compound  system  theory  remark  nuclear quadrupole coupling constant C_Q of ¹⁷O [MHz]  η_Q
low-density a-InGaZnO4 model with ρ = 5.53 g·cm⁻³  O atom (bonded to 1 In and 3 Zn at 1.92 to 2.13 Å), non-defective cell, melt-quench realization 1  r²SCAN  such values missed their lab check; a learned potential made the glass  -3.32  0.72